Simulation summary

- alpha-cristobalite SiO2 (space group P43212), (001) surface, 7.0 Å film: DFT-LDA ionization energy 8.33 eV; vs lab value: SiO2 (amorphous): ionisation energy = 9.4 eV
- AgCuSnSe3 (space group Cm), (010) slab, 6.2 Å slab: DFT (PBE) ionization energy 5.01 eV
- CdTe, (110) film, about 12 Å thick, with S for the outermost Te: HSE06@PBE ionization energy 5.85 eV
- AlS, isolated sheet: r2SCAN+D3(BJ) ionization energy 6.31 eV